DFT results

According to ωB97M-V//r2SCAN+rVV10, the reaction Mo(CO)6 → Mo(CO)5* + CO at a full inhibitor layer of acetic acid (bound by AcOH + OH* → C2H3O2* + H2O; 5.4 per nm²) on amorphous Al2O3 surface bearing 7.2 OH groups per nm² (slab cell with a surface area of 1.11 nm²) (remark: not checked against measurements; a surface atom is drawn up, over an unknown barrier; an unconfirmed saddle; one patch of a glass that a learned potential made; the reference layer relaxed to a lower form; the slab has a lower form) has a transition-state energy referenced to the reactants at infinite separation of 1.97 eV and a reaction barrier from the adsorbed state of 2.61 eV. According to r2SCAN+rVV10, the reaction Si-CH3 + H2 → Si-H + CH4 of one molecule with one Si-CH3 bond in methylated silica glass (SiCOH) with three Si atoms per methyl group (simulation cell Si30C10O55H30) (site selected for a low-lying product state, Si–C distance 1.83 Å, first shell of 3 O and 1 C for the attacked Si, 3 H and 1 Si for the leaving C, Si–C–neighbor angles 110°, 111°, 112°) (remark: barely checked against measurements; the glass is a bond-switching model; other bonds change too; probably about 0.2 eV too low, to judge by coupled cluster on molecules) has a transition-state energy relative to the gas-phase molecule and pristine glass of 2.76 eV and an activation energy relative to the molecule's lowest-energy state next to the bond of 2.54 eV.